Simulation summary

According to harmonic transition-state theory on optB88-vdW//rev-vdW-DF2, the reaction CH2CH(CH2)NH* → CH2CH(CH2)N* + H* on Al-terminated NiAl(100) (remark: the same calculation in rev-vdW-DF2 missed its lab check on barriers) has a log10 of the forward rate constant in s⁻¹ at 200 °C of -2.7, a log10 of the forward rate constant in s⁻¹ at 300 °C of 0.1, a log10 of the forward rate constant in s⁻¹ at 400 °C of 2.2 and a log10 of the reverse rate constant in s⁻¹ at 300 °C, per site at unit coverages of 0.3. At the harmonic transition-state theory on RPBE//rev-vdW-DF2 level, the reaction Zn(C2H5)2F* → Zn(C2H5)2* + F* on W(110) (remark: an adsorbate has partly split; further bonds break past the saddle) shows a log10 of the forward rate constant in s⁻¹ at 200 °C of 13.0, a log10 of the forward rate constant in s⁻¹ at 300 °C of 13.1 and a log10 of the forward rate constant in s⁻¹ at 400 °C of 13.1. At the harmonic transition-state theory on RPBE//rev-vdW-DF2 level, Al(Me-amd)(ads) → Al(ads) + Me-amd(ads) on Co(0001) (Me-amd: N,N'-dimethylacetamidinate) shows a log10 of the forward rate constant in s⁻¹ at 200 °C of -10.0, a log10 of the forward rate constant in s⁻¹ at 300 °C of -6.4, a log10 of the forward rate constant in s⁻¹ at 400 °C of -3.9 and a log10 of the reverse rate constant in s⁻¹ at 300 °C, per site at unit coverages of 11.0. According to harmonic transition-state theory on r2SCAN+rVV10//rev-vdW-DF2, H2* → 2 H* on acac-precovered Mo(110) (2.3 acac/nm²) (1.75 nm² cell, acac: acetylacetonate) (remark: the same calculation in rev-vdW-DF2 missed its lab check on clean surfaces' barriers; the layer has a lower arrangement that the search missed) has a log10 of the forward rate constant in s⁻¹ at 200 °C of 12.4, a log10 of the forward rate constant in s⁻¹ at 300 °C of 12.6, a log10 of the forward rate constant in s⁻¹ at 400 °C of 12.7, a log10 of the reverse rate constant in s⁻¹ at 300 °C, per site at unit coverages of 3.0 and a log10 of the reactive sticking coefficient at 300 °C, neglecting site blocking by the layer of 0.0. According to harmonic transition-state theory on RPBE//rev-vdW-DF2, the elementary step Rh(hfac)* → Rh(CF3C(O)CC(CF3)O)* + H* on the Rh(100) surface (hfac: hexafluoroacetylacetonate) (remark: a bond is so stretched that an adsorbate may be little more than its pieces; the barrier may be far too high, as the path may not begin at the reactant's lowest pose) has a log10 of the forward rate constant in s⁻¹ at 200 °C of 6.6, a log10 of the forward rate constant in s⁻¹ at 300 °C of 7.7 and a log10 of the forward rate constant in s⁻¹ at 400 °C of 8.5. At the harmonic transition-state theory on RPBE//rev-vdW-DF2 level, the reaction CC(O)CC(CF2)O* → CCCC(CF2)O* + O* on Al/Cu-terminated η2-CuAl(001) (axes b < c < a) (remark: the surface itself rearranges) shows a log10 of the forward rate constant in s⁻¹ at 200 °C of 1.2, a log10 of the forward rate constant in s⁻¹ at 300 °C of 3.3, a log10 of the forward rate constant in s⁻¹ at 400 °C of 4.8 and a log10 of the reverse rate constant in s⁻¹ at 300 °C, per site at unit coverages of -3.6. At the harmonic transition-state theory on optB88-vdW//rev-vdW-DF2 level, the reaction Ti(N(CH3)2)2Cl2* → Ti(N(CH3)2)Cl2* + N(CH3)2* on Al-terminated γ-TiAl(110) precovered with 7.3 Cl per nm² (1.37 nm² cell) (remark: the same calculation in rev-vdW-DF2 missed its lab check on clean surfaces' barriers; the surface itself rearranges; the layer rearranges into a lower form than its reference; the layer has a lower arrangement that the search missed; counts from the reactant's rearranged layer; the top may be too high, as its layer is in a higher form than the reactant's; the search may have missed a lower arrangement of the layer; may include a further rebuilding of the surface; the layer is metastable; may be too fast, as any rise to the separated fragments isn't counted) shows a log10 of the forward rate constant in s⁻¹ at 200 °C of -1.3, a log10 of the forward rate constant in s⁻¹ at 300 °C of 0.5 and a log10 of the forward rate constant in s⁻¹ at 400 °C of 1.8. According to harmonic transition-state theory on RPBE//rev-vdW-DF2, the dissociation of adsorbed SiCl2F into adsorbed SiCl2 and adsorbed F on the Si-terminated (021) surface of ZrSi2 (c < a < b setting) has a log10 of the forward rate constant in s⁻¹ at 200 °C of 0.2, a log10 of the forward rate constant in s⁻¹ at 300 °C of 2.3, a log10 of the forward rate constant in s⁻¹ at 400 °C of 3.8 and a log10 of the reverse rate constant in s⁻¹ at 300 °C, per site at unit coverages of 1.3. At the harmonic transition-state theory on optB88-vdW//rev-vdW-DF2 level, the reaction Co(tmeda)Cl2* → Co(CH3N(CH2)CH2CH2N(CH3)CH3)Cl2* + H* on Si-terminated CoSi2(111) precovered with 5.4 CH3 per nm² (1.49 nm² cell, tmeda: tetramethylethylenediamine) (remark: the same calculation in rev-vdW-DF2 missed its lab check on clean surfaces' barriers; the surface itself rearranges; may be too fast, as any rise to the separated fragments isn't counted) shows a log10 of the forward rate constant in s⁻¹ at 200 °C of -0.8, a log10 of the forward rate constant in s⁻¹ at 300 °C of 1.5 and a log10 of the forward rate constant in s⁻¹ at 400 °C of 3.2. At the harmonic transition-state theory on RPBE//rev-vdW-DF2 level, the reaction Ru(Me-amd)2(CO)2* → Ru(Me-amd)2(CO)* + CO* on Ru(0001) precovered with 5.0 H per nm² (1.59 nm² cell, Me-amd: N,N'-dimethylacetamidinate) (remark: the search may have missed a lower arrangement of the layer; may be too fast, as any rise to the separated fragments isn't counted) shows a log10 of the forward rate constant in s⁻¹ at 200 °C of 10.9, a log10 of the forward rate constant in s⁻¹ at 300 °C of 11.4, a log10 of the forward rate constant in s⁻¹ at 400 °C of 11.7 and a log10 of the reactive sticking coefficient at 300 °C, neglecting site blocking by the layer of -9.3. At the harmonic transition-state theory on rev-vdW-DF2 level, the HfSi(210) surface reaction SiHBr* → SiH* + Br* (Si-terminated slab, cell edges b < c < a) (remark: this method missed its lab check on barriers) shows a log10 of the forward rate constant in s⁻¹ at 200 °C of 12.4, a log10 of the forward rate constant in s⁻¹ at 300 °C of 12.4, a log10 of the forward rate constant in s⁻¹ at 400 °C of 12.5 and a log10 of the reverse rate constant in s⁻¹ at 300 °C, per site at unit coverages of 11.4. According to harmonic transition-state theory on optB88-vdW//rev-vdW-DF2, the reaction CCHCHCHC* → CCHCHCC* + H* on Al/Co-terminated CoAl(110) precovered with 13.2 Al per nm² (0.91 nm² cell) (remark: the same calculation in rev-vdW-DF2 missed its lab check on clean surfaces' barriers; the surface itself rearranges) has a log10 of the forward rate constant in s⁻¹ at 200 °C of 0.2, a log10 of the forward rate constant in s⁻¹ at 300 °C of 2.5, a log10 of the forward rate constant in s⁻¹ at 400 °C of 4.2 and a log10 of the reverse rate constant in s⁻¹ at 300 °C, per site at unit coverages of 3.5. According to harmonic transition-state theory on optB88-vdW//rev-vdW-DF2, the reaction Ni(acac)2* → Ni(CH3C(O)CHC(CH2)O)(acac)* + H* on Ni/Si-terminated NiSi(111) precovered with 3.9 CH3 per nm² (1.54 nm² cell, acac: acetylacetonate) (remark: the same calculation in rev-vdW-DF2 missed its lab check on clean surfaces' barriers; may be too fast, as any rise to the separated fragments isn't counted) has a log10 of the forward rate constant in s⁻¹ at 200 °C of 2.0, a log10 of the forward rate constant in s⁻¹ at 300 °C of 3.8 and a log10 of the forward rate constant in s⁻¹ at 400 °C of 5.2. According to harmonic transition-state theory on optB88-vdW//rev-vdW-DF2, decomposition of adsorbed CHCCCC to adsorbed CHCCC and adsorbed atomic carbon on Al/Ru-terminated RuAl(110) (remark: the same calculation in rev-vdW-DF2 missed its lab check on barriers) has a log10 of the forward rate constant in s⁻¹ at 200 °C of 2.3, a log10 of the forward rate constant in s⁻¹ at 300 °C of 4.3, a log10 of the forward rate constant in s⁻¹ at 400 °C of 5.6 and a log10 of the reverse rate constant in s⁻¹ at 300 °C, per site at unit coverages of 0.3. According to harmonic transition-state theory on r2SCAN+rVV10//rev-vdW-DF2, adsorbed AlClI2 → adsorbed AlI2 + adsorbed Cl on θ-CuAl2(101) with Al/Cu termination (remark: the same calculation in rev-vdW-DF2 missed its lab check on barriers) has a log10 of the forward rate constant in s⁻¹ at 200 °C of 10.3, a log10 of the forward rate constant in s⁻¹ at 300 °C of 10.7, a log10 of the forward rate constant in s⁻¹ at 400 °C of 11.0, a log10 of the reverse rate constant in s⁻¹ at 300 °C, per site at unit coverages of 11.5 and a log10 of the reactive uptake coefficient per gas-surface collision at T = 300 °C of 0.0. At the harmonic transition-state theory on RPBE//rev-vdW-DF2 level, the reaction Ta(CH3)2* → Ta(CH2)(CH3)* + H* on N-terminated ε-TaN(10-11) shows a log10 of the forward rate constant in s⁻¹ at 200 °C of 8.2, a log10 of the forward rate constant in s⁻¹ at 300 °C of 9.0, a log10 of the forward rate constant in s⁻¹ at 400 °C of 9.7 and a log10 of the reverse rate constant in s⁻¹ at 300 °C, per site at unit coverages of 6.5. At the harmonic transition-state theory on rev-vdW-DF2 level, the decomposition of SiH3SiH2* to SiH3* + SiH2* on Si-terminated Mo3Si(110) with an overlayer of 14.8 Si atoms nm⁻² (1.35 nm² cell) (remark: this method missed its lab check on clean surfaces' barriers; the layer has a lower arrangement that the search missed) shows a log10 of the forward rate constant in s⁻¹ at 200 °C of 2.2, a log10 of the forward rate constant in s⁻¹ at 300 °C of 3.9 and a log10 of the forward rate constant in s⁻¹ at 400 °C of 5.2. According to harmonic transition-state theory on RPBE//rev-vdW-DF2, the surface reaction CH3NH2_ads → CH3NH_ads + H_ads on Ti5Si3(0001), Si/Ti termination (remark: the program warned about an electronic state) has a log10 of the forward rate constant in s⁻¹ at 200 °C of 3.6, a log10 of the forward rate constant in s⁻¹ at 300 °C of 5.2, a log10 of the forward rate constant in s⁻¹ at 400 °C of 6.3, a log10 of the reverse rate constant in s⁻¹ at 300 °C, per site at unit coverages of -6.7 and a log10 of the reactive uptake coefficient per gas-surface collision at T = 300 °C of -4.5. At the harmonic transition-state theory on optB88-vdW//rev-vdW-DF2 level, the reaction Hf(NH2)(Cp)* → HfCp(NH)* + H* on Hf/N-terminated HfN(100) (remark: the same calculation in rev-vdW-DF2 missed its lab check on barriers; the barrier may be too low, as DFT didn't follow the whole path) shows a log10 of the forward rate constant in s⁻¹ at 200 °C of 6.4, a log10 of the forward rate constant in s⁻¹ at 300 °C of 7.5, a log10 of the forward rate constant in s⁻¹ at 400 °C of 8.3 and a log10 of the reverse rate constant in s⁻¹ at 300 °C, per site at unit coverages of 2.7. According to harmonic transition-state theory on rev-vdW-DF2, cleavage of AlCl3* into AlCl2* + Cl* on an Al3Ti(110) slab terminated by Al and pre-covered by 3.6 CH3CH(CH3)O per nm² (1.4 nm² cell) (remark: this method missed its lab check on clean surfaces' barriers; the layer rearranges into a higher form than its reference, and a lower one may exist; an adsorbed state may be short-lived; no saddle was found on the path; may be too fast, as any rise to the separated fragments isn't counted) has a log10 of the forward rate constant in s⁻¹ at 200 °C of 11.2, a log10 of the forward rate constant in s⁻¹ at 300 °C of 11.6 and a log10 of the forward rate constant in s⁻¹ at 400 °C of 11.8. According to harmonic transition-state theory on rev-vdW-DF2, the reaction Si2H6* → 2 SiH3* on Si-terminated NiSi2(111) precovered with 5.2 CH2CHCH2 per nm² (1.15 nm² cell) (remark: this method missed its lab check on clean surfaces' barriers; the surface itself rearranges; the layer rearranges into a lower form than its reference; the layer has a lower arrangement that the search missed; counts from the reactant's rearranged layer; the search may have missed a lower arrangement of the layer; no saddle, and the path may rise further) has a log10 of the forward rate constant in s⁻¹ at 200 °C of -15.9, a log10 of the forward rate constant in s⁻¹ at 300 °C of -10.6 and a log10 of the forward rate constant in s⁻¹ at 400 °C of -6.8. According to harmonic transition-state theory on RPBE//rev-vdW-DF2, SiHCl3* → SiHCl2* + Cl* over RuSi(110) in the CsCl structure type, Ru/Si-terminated, carrying 6.2 CO/nm² (0.97 nm² cell) (remark: DFT didn't follow the whole path; the reactant is unbound in this method, so this means little) has a log10 of the forward rate constant in s⁻¹ at 200 °C of -10.9, a log10 of the forward rate constant in s⁻¹ at 300 °C of -7.0 and a log10 of the forward rate constant in s⁻¹ at 400 °C of -4.3. According to harmonic transition-state theory on rev-vdW-DF2, the reaction CHCHCCH* → CHCCHC* + H* on Ir(100) (remark: this method missed its lab check on barriers) has a log10 of the forward rate constant in s⁻¹ at 200 °C of 5.4, a log10 of the forward rate constant in s⁻¹ at 300 °C of 6.8, a log10 of the forward rate constant in s⁻¹ at 400 °C of 7.7 and a log10 of the reverse rate constant in s⁻¹ at 300 °C, per site at unit coverages of 7.0. According to harmonic transition-state theory on optB88-vdW//rev-vdW-DF2, surface decomposition of MoF2* to MoF* + F* on the Si termination of Mo5Si3(110) (remark: the same calculation in rev-vdW-DF2 missed its lab check on barriers; no saddle, as the path falls straight to the products) has a log10 of the forward rate constant in s⁻¹ at 200 °C of 12.2, a log10 of the forward rate constant in s⁻¹ at 300 °C of 12.3, a log10 of the forward rate constant in s⁻¹ at 400 °C of 12.3 and a log10 of the reverse rate constant in s⁻¹ at 300 °C, per site at unit coverages of 8.3. According to harmonic transition-state theory on rev-vdW-DF2, the reaction SiH3CH3* → CH3* + SiH3* on Si-terminated TaSi2(10-12) precovered with 17.7 Ta per nm² (1.53 nm² cell) (remark: this method missed its lab check on clean surfaces' barriers; it may split as it lands; the layer has a lower arrangement that the search missed; the barrier may be too high, as the path starts above the reactants' lowest state) has a log10 of the forward rate constant in s⁻¹ at 200 °C of 5.3, a log10 of the forward rate constant in s⁻¹ at 300 °C of 6.6 and a log10 of the forward rate constant in s⁻¹ at 400 °C of 7.6. At the harmonic transition-state theory on RPBE//rev-vdW-DF2 level, loss of a C atom from CNH* to the Pt(111) surface, leaving NH* + C* (remark: the saddle has no imaginary mode on a rigid slab; a much lower path may exist) shows a log10 of the forward rate constant in s⁻¹ at 200 °C of -14.2, a log10 of the forward rate constant in s⁻¹ at 300 °C of -9.7, a log10 of the forward rate constant in s⁻¹ at 400 °C of -6.6 and a log10 of the reverse rate constant in s⁻¹ at 300 °C, per site at unit coverages of -4.0. At the harmonic transition-state theory on r2SCAN+rVV10//rev-vdW-DF2 level, the Mo(PF3)6* → Mo(PF3)5* + PF3* step on Si-terminated tetragonal-phase MoSi2(112) at a CH3 pre-coverage of 3.6 nm⁻² (1.65 nm² cell) (remark: the same calculation in rev-vdW-DF2 missed its lab check on clean surfaces' barriers; the barrier may be too high, as the path starts above the reactants' lowest state; only an estimate, as no saddle converged; may be too fast, as any rise to the separated fragments isn't counted) shows a log10 of the forward rate constant in s⁻¹ at 200 °C of -7.0, a log10 of the forward rate constant in s⁻¹ at 300 °C of -3.3, a log10 of the forward rate constant in s⁻¹ at 400 °C of -0.8 and a log10 of the reactive sticking coefficient at 300 °C, neglecting site blocking by the layer of -15.6. At the harmonic transition-state theory on r2SCAN+rVV10//rev-vdW-DF2 level, the reaction Zr(CH3CH(CH2)CH3)F3* → Zr(CH3C(CH2)CH3)F3* + H* on Al-terminated D023-ZrAl3(110) (remark: the same calculation in rev-vdW-DF2 missed its lab check on barriers; the barrier may be too low, as DFT didn't follow the whole path) shows a log10 of the forward rate constant in s⁻¹ at 200 °C of 10.2, a log10 of the forward rate constant in s⁻¹ at 300 °C of 10.7, a log10 of the forward rate constant in s⁻¹ at 400 °C of 11.2 and a log10 of the reverse rate constant in s⁻¹ at 300 °C, per site at unit coverages of 10.1. At the harmonic transition-state theory on optB88-vdW//rev-vdW-DF2 level, the elementary step SiH3CH3* ⟶ CH3* + SiH3* on NbSi2(10-12) (Si termination) precovered with 7.8 CH3O/nm² (1.53 nm² cell) (remark: the same calculation in rev-vdW-DF2 missed its lab check on clean surfaces' barriers; the surface itself rearranges; an adsorbed state may be short-lived; the layer rearranges into a higher form than its reference, and a lower one may exist; only an estimate, as no saddle converged) shows a log10 of the forward rate constant in s⁻¹ at 200 °C of -16.4, a log10 of the forward rate constant in s⁻¹ at 300 °C of -11.9 and a log10 of the forward rate constant in s⁻¹ at 400 °C of -8.7. At the harmonic transition-state theory on RPBE//rev-vdW-DF2 level, the reaction NiCp(NO)* → Ni(cyclo[CCHCHCHCH])(NO)* + H* on Ni-terminated δ-Ni2Si(100) (axes b < a < c) precovered with 5.7 CH3 per nm² (1.05 nm² cell) (remark: the layer rearranges into a higher form than its reference, and a lower one may exist; may be too fast, as any rise to the separated fragments isn't counted; the reactant is unbound in this method, so this means little) shows a log10 of the forward rate constant in s⁻¹ at 200 °C of 3.3, a log10 of the forward rate constant in s⁻¹ at 300 °C of 5.1 and a log10 of the forward rate constant in s⁻¹ at 400 °C of 6.5. According to harmonic transition-state theory on optB88-vdW//rev-vdW-DF2, the reaction (Cp)* → CHCHCHCHCH* on Al-terminated Ni2Al3(10-11) (remark: the same calculation in rev-vdW-DF2 missed its lab check on barriers) has a log10 of the forward rate constant in s⁻¹ at 200 °C of -3.4, a log10 of the forward rate constant in s⁻¹ at 300 °C of -0.4, a log10 of the forward rate constant in s⁻¹ at 400 °C of 1.7 and a log10 k_r (s⁻¹) for the reverse reaction at 300 °C of 0.4.